Computed values

[HSE06] FeSi-type RuSi, Cl at the Si position (remark: this charge state isn't settled): d_min(Cl–Ru), q = -1 = 2.23 Å, Cl off-site displacement, q = -1 = 0.28 Å